Relaxed structures from a DFT study of Au on B's site at the As core of the 90° Shockley partial in BAs (F-43m)

They can include metastable forms and reference structures, such as a clean host or a free molecule. Learned potentials proposed many of the starting structures, and made any amorphous part.

The defect in the dipole's cell (As288AuB287), relaxed in r2SCAN with forces of up to 0.15 eV/Å left:
576
Lattice="16.5858 -16.6472 0.0114 18.557 16.6472 -0.0169 0 0 13.5337" pbc="T T T"
As 17.326 -14.213 0.021
B 19.243 -13.513 0.014
As 13.277 -11.452 0.013
B 15.23 -10.748 0.011
B 21.068 -10.701 0.008
As 9.262 -8.682 0.008
B 24.942 -5.257 0.017
B 7.258 -5.171 0.01
B 13.279 -5.186 0.018
B 19.153 -5.189 0.001
As 24.973 -3.207 0.028
As 7.192 -3.08 0.003
As 13.349 -3.091 0.01
As 19.233 -3.115 0.005
B 3.216 -2.431 0.024
B 21.205 -2.439 -0.002
As 15.574 -0.322 0.017
B 0.986 0.348 0.031
B 17.561 0.364 0.001
As 17.792 2.433 0.007
As 29.991 2.368 0.015
As 6.49 2.487 0.007
As 12.063 2.553 0.024
B 25.818 3.014 0.033
B 19.782 3.126 0.004
B 31.932 3.118 0.009
B 13.999 3.18 0.009
As 25.84 5.132 0.013
As 14.075 5.229 0.009
As 19.886 5.199 0.005
B 27.828 5.841 0.001
B 16.018 5.905 0.006
B 21.869 5.879 0.008
As 10.253 7.976 -0.005
As 16.052 7.964 0.007
As 21.902 7.963 0.006
B 12.191 8.636 0.016
B 17.992 8.66 0.003
B 23.871 8.655 0.01
As 12.185 10.674 0.032
As 17.977 10.73 0.001
As 23.859 10.751 0.003
B 14.106 11.369 -0.005
B 19.914 11.431 0.001
As 19.839 13.507 0.001
B 15.943 14.173 -0.008
B 26.913 -2.585 0.107
As 2.99 -0.341 0.065
B 6.743 0.392 0.077
B 11.606 0.569 0.297
As 27.216 -0.591 0.409
B 9.953 0.563 0.992
As 18.213 -8.7 1.439
As 29.489 -0.57 1.54
As 9.326 2.539 1.526
B 10.285 -5.128 1.649
As 10.309 -3.009 1.589
B 7.359 5.969 1.643
As 14.397 -14.23 1.71
B 16.326 -13.51 1.71
As 16.217 -11.441 1.704
As 22.034 -11.394 1.694
B 12.235 -10.806 1.702
B 18.161 -10.744 1.679
As 12.192 -8.687 1.675
As 23.929 -8.647 1.68
B 8.285 -7.965 1.708
B 14.165 -8.006 1.686
B 25.874 -8.004 1.697
B 20.098 -7.949 1.665
As 25.875 -5.976 1.705
As 14.253 -5.895 1.721
As 20.109 -5.876 1.691
As 8.292 -5.84 1.697
B 16.236 -5.155 1.687
B 22.058 -5.208 1.691
As 4.245 -3.104 1.718
As 16.3 -3.073 1.688
As 22.126 -3.137 1.695
B 29.704 -2.592 1.694
B 24.075 -2.485 1.711
B 6.201 -2.366 1.729
B 12.394 -2.356 1.683
B 18.301 -2.403 1.696
As 24.244 -0.402 1.681
As 18.489 -0.334 1.687
B 33.228 0.336 1.682
B 14.696 0.371 1.725
B 20.492 0.356 1.666
As 14.899 2.446 1.703
As 20.745 2.422 1.688
As 3.636 2.456 1.709
B 28.857 2.968 1.701
B 16.862 3.131 1.701
B 22.78 3.082 1.691
B 5.514 3.197 1.688
B 11.177 3.305 1.685
As 28.811 5.107 1.69
As 16.963 5.201 1.698
As 22.855 5.171 1.696
As 11.202 5.308 1.693
B 24.855 5.835 1.716
B 13.14 5.936 1.698
B 18.925 5.894 1.697
As 13.159 7.971 1.706
As 18.964 7.969 1.696
As 24.873 7.955 1.702
B 15.089 8.655 1.698
B 20.922 8.663 1.696
As 15.074 10.709 1.697
As 20.91 10.746 1.694
B 16.994 11.416 1.692
B 22.864 11.456 1.696
As 16.921 13.482 1.686
B 18.831 14.197 1.691
As 18.616 16.287 1.698
B 27.806 -5.324 1.755
As 27.802 -3.298 1.797
As 12.732 -0.284 1.768
B 3.963 0.376 1.77
As 26.732 2.312 1.773
As 6.033 -0.267 1.868
B 26.198 0.283 1.935
As 9.848 -0.239 3.027
B 8.347 3.278 3.248
B 9.409 -2.3 3.29
As 32.274 -0.393 3.343
B 23.32 0.325 3.345
B 30.219 0.284 3.315
As 8.327 5.3 3.313
As 17.327 -14.204 3.405
B 19.233 -13.477 3.407
As 13.219 -11.538 3.397
As 19.136 -11.401 3.4
B 15.144 -10.865 3.398
B 21.062 -10.713 3.392
As 14.934 -8.859 3.392
As 9.272 -8.686 3.398
As 21.01 -8.658 3.39
B 11.243 -7.961 3.385
B 22.953 -7.978 3.376
Au 17.1 -7.938 3.398
As 22.972 -5.938 3.386
As 11.263 -5.84 3.368
As 17.298 -5.588 3.388
B 24.916 -5.316 3.391
B 13.264 -5.168 3.397
B 7.31 -5.111 3.397
B 19.238 -5.08 3.391
As 24.933 -3.297 3.397
As 30.642 -3.215 3.408
As 13.318 -3.069 3.406
As 7.299 -2.974 3.392
As 19.288 -3.045 3.389
B 3.198 -2.434 3.4
B 15.348 -2.401 3.403
B 21.232 -2.39 3.386
As 2.97 -0.342 3.415
As 15.558 -0.325 3.439
As 21.375 -0.336 3.371
B 0.993 0.356 3.391
B 11.791 0.394 3.442
B 17.569 0.361 3.408
As 29.935 2.345 3.376
As 17.799 2.432 3.392
As 23.721 2.376 3.413
As 12.026 2.481 3.372
As 6.466 2.558 3.394
B 13.974 3.145 3.391
B 19.791 3.122 3.385
B 31.883 3.056 3.378
As 25.839 5.128 3.433
As 14.062 5.21 3.389
As 19.892 5.199 3.386
B 27.832 5.834 3.395
B 16.01 5.892 3.388
B 21.876 5.881 3.387
B 10.248 5.969 3.376
As 10.252 7.993 3.388
As 16.047 7.955 3.387
As 21.912 7.973 3.385
B 12.194 8.636 3.401
B 17.988 8.655 3.387
B 23.887 8.673 3.389
As 12.19 10.667 3.421
As 17.973 10.725 3.384
As 23.887 10.785 3.384
B 14.103 11.379 3.396
B 19.908 11.426 3.384
As 19.83 13.5 3.38
B 15.939 14.174 3.376
B 26.831 -2.596 3.506
B 25.812 3.01 3.476
B 6.924 0.562 3.693
As 26.52 -0.594 3.808
B 8.569 0.556 4.4
As 24.234 -0.556 4.929
As 9.187 2.521 4.925
As 10.296 -3.009 5.039
B 33.218 0.334 5.049
B 7.366 5.957 5.03
As 14.382 -14.234 5.09
B 16.318 -13.517 5.098
As 16.214 -11.446 5.097
As 22.031 -11.386 5.091
B 12.261 -10.773 5.092
B 18.161 -10.755 5.125
As 12.211 -8.67 5.1
As 23.933 -8.65 5.064
B 8.283 -7.969 5.091
B 14.179 -7.996 5.102
B 20.094 -7.96 5.12
B 25.872 -7.987 5.086
As 25.875 -5.957 5.096
As 14.262 -5.894 5.066
As 20.099 -5.891 5.091
As 8.292 -5.846 5.085
B 27.81 -5.309 5.124
B 16.243 -5.158 5.098
B 22.042 -5.231 5.082
B 10.279 -5.13 5.064
As 22.095 -3.177 5.08
As 4.225 -3.123 5.084
As 16.311 -3.079 5.103
B 24.034 -2.57 5.076
B 29.662 -2.516 5.09
B 6.159 -2.37 5.082
B 12.345 -2.351 5.118
B 18.31 -2.402 5.086
As 29.477 -0.426 5.061
As 18.501 -0.332 5.095
B 3.844 0.371 5.119
B 14.58 0.377 5.145
B 20.482 0.361 5.073
As 14.884 2.445 5.09
As 20.732 2.428 5.084
As 3.633 2.462 5.088
B 16.858 3.126 5.082
B 22.75 3.104 5.084
B 28.941 3.073 5.097
B 5.517 3.216 5.091
B 11.126 3.176 5.058
As 11.174 5.235 5.062
As 16.961 5.199 5.081
As 22.845 5.185 5.084
As 28.862 5.162 5.087
B 13.118 5.901 5.08
B 18.925 5.89 5.079
B 24.842 5.858 5.101
As 13.147 7.949 5.087
As 18.963 7.965 5.077
As 24.867 7.965 5.086
B 15.085 8.637 5.079
B 20.921 8.657 5.078
As 15.075 10.69 5.078
As 20.906 10.738 5.074
B 16.993 11.414 5.075
B 22.857 11.443 5.074
As 16.925 13.485 5.071
B 18.838 14.197 5.072
As 18.63 16.287 5.06
As 27.799 -3.279 5.16
As 5.798 -0.287 5.172
As 12.501 -0.26 5.24
As 26.977 2.341 5.168
B 27.528 0.3 5.329
As 18.211 -8.713 5.352
As 8.676 -0.268 6.404
As 11.276 -5.861 6.748
B 9.138 -2.331 6.663
As 21.434 -0.37 6.73
B 23.486 0.31 6.702
B 30.413 0.298 6.717
As 23.751 2.376 6.747
B 8.345 3.256 6.659
As 8.321 5.283 6.715
As 17.326 -14.214 6.792
B 19.244 -13.516 6.802
As 13.277 -11.452 6.786
As 19.157 -11.451 6.806
B 15.23 -10.749 6.791
B 21.068 -10.702 6.782
As 9.263 -8.683 6.79
As 15.201 -8.668 6.79
As 21.074 -8.643 6.799
B 11.227 -7.971 6.781
B 23.003 -7.96 6.774
As 17.193 -5.883 6.791
As 22.998 -5.912 6.774
B 24.941 -5.257 6.789
B 7.258 -5.171 6.776
B 13.28 -5.186 6.763
B 19.154 -5.19 6.782
As 24.972 -3.206 6.799
As 30.645 -3.231 6.764
As 7.192 -3.08 6.768
As 13.349 -3.092 6.773
As 19.233 -3.116 6.779
B 3.216 -2.431 6.79
B 15.356 -2.391 6.788
B 21.205 -2.439 6.769
As 32.355 -0.384 6.751
As 2.99 -0.341 6.832
As 15.575 -0.323 6.794
B 0.986 0.348 6.8
B 6.743 0.392 6.843
B 17.561 0.364 6.774
As 17.792 2.433 6.777
As 29.991 2.368 6.784
As 6.49 2.487 6.771
As 12.063 2.553 6.789
B 25.817 3.013 6.804
B 19.782 3.125 6.774
B 31.932 3.118 6.779
B 13.999 3.18 6.775
As 25.84 5.132 6.785
As 14.074 5.229 6.775
As 19.886 5.198 6.774
B 27.828 5.84 6.775
B 10.248 5.946 6.751
B 16.018 5.905 6.772
B 21.869 5.878 6.776
As 10.253 7.976 6.758
As 16.052 7.964 6.772
As 21.902 7.963 6.773
B 12.191 8.636 6.78
B 17.992 8.66 6.769
B 23.871 8.655 6.777
As 12.185 10.674 6.798
As 17.977 10.73 6.768
As 23.859 10.751 6.769
B 14.106 11.369 6.763
B 19.914 11.431 6.767
As 19.839 13.507 6.767
B 15.943 14.173 6.761
B 17.164 -7.966 6.887
B 26.913 -2.585 6.878
B 11.606 0.569 7.062
As 27.214 -0.591 7.18
B 9.952 0.563 7.757
As 29.491 -0.561 8.313
As 9.327 2.539 8.291
B 10.286 -5.126 8.414
As 10.307 -3.008 8.355
B 12.391 -2.357 8.447
As 24.24 -0.406 8.45
B 20.486 0.349 8.435
B 7.366 5.967 8.411
As 14.406 -14.22 8.478
B 16.333 -13.508 8.482
As 16.234 -11.436 8.479
As 22.043 -11.399 8.461
B 12.249 -10.788 8.475
B 18.17 -10.735 8.485
As 12.226 -8.675 8.468
As 18.14 -8.659 8.528
As 23.95 -8.65 8.452
B 8.278 -7.965 8.479
B 14.205 -7.976 8.473
B 20.086 -7.957 8.478
B 25.888 -8.004 8.466
As 25.881 -5.976 8.473
As 14.235 -5.878 8.47
As 20.104 -5.891 8.471
As 8.291 -5.84 8.463
B 27.81 -5.322 8.522
B 16.218 -5.184 8.472
B 22.053 -5.214 8.465
As 4.245 -3.105 8.483
As 16.298 -3.102 8.477
As 22.119 -3.147 8.466
B 29.706 -2.585 8.464
B 24.07 -2.488 8.482
B 6.202 -2.368 8.495
B 18.289 -2.417 8.468
As 12.731 -0.284 8.533
As 18.484 -0.344 8.459
B 33.231 0.342 8.452
B 3.969 0.366 8.538
B 14.694 0.376 8.495
As 26.735 2.312 8.543
As 3.645 2.44 8.48
As 14.897 2.449 8.47
As 20.742 2.417 8.458
B 28.867 2.978 8.471
B 16.86 3.133 8.469
B 22.777 3.079 8.46
B 5.518 3.191 8.456
B 11.177 3.305 8.45
As 28.821 5.116 8.463
As 16.962 5.202 8.465
As 22.853 5.169 8.464
As 11.204 5.308 8.458
B 24.852 5.834 8.484
B 13.141 5.936 8.464
B 18.924 5.895 8.464
As 13.161 7.971 8.47
As 18.963 7.969 8.462
As 24.868 7.955 8.471
B 15.09 8.655 8.463
B 20.92 8.664 8.462
As 15.075 10.709 8.464
As 20.91 10.746 8.461
B 16.995 11.416 8.459
B 22.864 11.456 8.462
As 16.921 13.482 8.454
B 18.831 14.195 8.457
As 18.617 16.285 8.465
As 27.804 -3.296 8.566
As 6.036 -0.271 8.634
B 26.195 0.283 8.706
As 9.847 -0.239 9.794
B 8.352 3.275 10.015
B 22.982 -7.979 10.144
As 11.259 -5.836 10.135
B 9.408 -2.3 10.056
As 21.353 -0.365 10.138
As 32.28 -0.389 10.11
B 23.305 0.308 10.111
B 30.237 0.306 10.083
As 29.963 2.38 10.143
As 12.025 2.481 10.138
B 31.923 3.112 10.144
As 8.334 5.296 10.08
B 10.253 5.968 10.143
As 19.83 13.498 10.147
B 15.941 14.177 10.143
As 17.333 -14.211 10.171
B 19.244 -13.502 10.174
As 13.276 -11.453 10.164
As 19.155 -11.437 10.166
B 15.232 -10.748 10.164
B 21.072 -10.721 10.159
As 9.271 -8.684 10.164
As 15.199 -8.664 10.162
As 21.052 -8.663 10.157
B 11.243 -7.956 10.152
B 17.156 -7.963 10.162
As 17.184 -5.886 10.159
As 22.981 -5.94 10.153
B 24.922 -5.316 10.158
B 13.257 -5.162 10.164
B 19.147 -5.195 10.158
B 7.31 -5.111 10.164
As 24.934 -3.297 10.164
As 30.644 -3.213 10.175
As 13.313 -3.065 10.173
As 19.227 -3.123 10.156
As 7.3 -2.975 10.159
B 3.198 -2.439 10.168
B 15.342 -2.398 10.17
B 21.191 -2.44 10.152
As 2.972 -0.349 10.182
As 15.554 -0.325 10.206
B 0.996 0.35 10.158
B 11.791 0.394 10.208
B 17.566 0.361 10.175
As 17.796 2.432 10.159
As 23.712 2.366 10.18
As 6.472 2.554 10.161
B 25.809 3.007 10.244
B 13.973 3.148 10.158
B 19.788 3.121 10.152
As 25.837 5.127 10.2
As 14.061 5.212 10.156
As 19.89 5.199 10.153
B 27.832 5.836 10.162
B 16.01 5.893 10.155
B 21.874 5.881 10.153
As 10.263 7.991 10.155
As 16.046 7.955 10.154
As 21.908 7.973 10.152
B 12.202 8.636 10.168
B 17.987 8.655 10.154
B 23.881 8.673 10.156
As 12.194 10.667 10.188
As 17.973 10.725 10.151
As 23.886 10.785 10.15
B 14.105 11.381 10.163
B 19.908 11.425 10.151
B 26.831 -2.595 10.273
B 6.926 0.559 10.461
As 26.518 -0.593 10.576
B 8.571 0.554 11.169
As 24.229 -0.561 11.695
As 9.189 2.52 11.694
B 18.165 -10.74 11.848
As 12.241 -8.658 11.843
As 18.135 -8.664 11.797
As 23.954 -8.653 11.826
B 14.213 -7.966 11.85
B 20.079 -7.966 11.839
As 20.094 -5.905 11.845
B 16.223 -5.183 11.848
B 22.039 -5.237 11.842
B 10.279 -5.127 11.834
As 22.088 -3.187 11.843
As 16.307 -3.105 11.849
As 10.294 -3.008 11.807
B 24.028 -2.575 11.84
B 6.161 -2.372 11.849
B 18.297 -2.415 11.847
As 29.481 -0.416 11.821
B 33.221 0.34 11.813
B 20.476 0.354 11.837
As 20.729 2.424 11.849
B 16.856 3.128 11.848
B 22.746 3.101 11.85
B 11.128 3.175 11.826
As 11.175 5.234 11.831
As 16.96 5.2 11.847
As 22.843 5.183 11.85
As 28.871 5.17 11.848
B 13.119 5.901 11.849
B 18.924 5.89 11.845
B 7.374 5.954 11.796
As 18.962 7.965 11.845
As 24.862 7.965 11.85
B 15.086 8.637 11.847
B 20.919 8.657 11.845
As 15.076 10.69 11.845
As 20.905 10.738 11.841
B 16.993 11.414 11.842
B 22.857 11.442 11.842
As 16.925 13.485 11.837
B 18.838 14.196 11.839
As 18.631 16.286 11.827
As 14.391 -14.224 11.856
B 16.325 -13.514 11.86
As 16.228 -11.44 11.855
As 22.04 -11.391 11.857
B 12.273 -10.755 11.853
B 8.275 -7.969 11.853
B 25.886 -7.987 11.851
As 25.881 -5.957 11.862
As 14.243 -5.876 11.851
As 8.29 -5.846 11.852
B 27.814 -5.307 11.89
As 27.803 -3.276 11.925
As 4.225 -3.124 11.852
B 29.665 -2.51 11.853
B 12.342 -2.351 11.888
As 5.801 -0.291 11.939
As 18.496 -0.342 11.857
B 3.848 0.362 11.886
B 14.577 0.382 11.908
As 26.982 2.345 11.931
As 3.641 2.448 11.852
As 14.882 2.448 11.856
B 28.949 3.082 11.862
B 5.522 3.211 11.857
B 24.838 5.857 11.866
As 13.149 7.949 11.856
As 12.499 -0.26 12.008
B 27.531 0.305 12.092
As 8.677 -0.269 13.173
B 17.161 -7.964 13.44
B 9.138 -2.331 13.432
B 8.345 3.256 13.427
As 19.155 -11.447 13.531
As 15.199 -8.667 13.535
As 21.073 -8.643 13.518
B 11.225 -7.971 13.521
B 23.002 -7.96 13.514
As 11.275 -5.861 13.519
As 17.192 -5.881 13.531
As 22.999 -5.911 13.533
As 30.645 -3.232 13.527
B 15.355 -2.39 13.529
As 21.434 -0.37 13.494
As 32.356 -0.384 13.514
B 23.486 0.31 13.466
B 30.413 0.298 13.483
As 23.751 2.376 13.511
As 8.321 5.283 13.485
B 10.248 5.946 13.519
